First-principles data

1T-CrTe2 (space group P-3m1, #164), 2D form, 3 monolayers by rev-vdW-DF2 => work function 5.30 eV
L12 CdPt3 (111) surface, 11.5 Å thin film by LDA => work function 5.40 eV
trigonal CdMg2O3 (10-10) surface (space group P-3m1, #164), 10.6 Å thin film by revPBE => work function 3.58 eV
Mn2Fe3 (space group C2/m), (001) surface, 8.8 Å film by PBEsol => work function 4.12 eV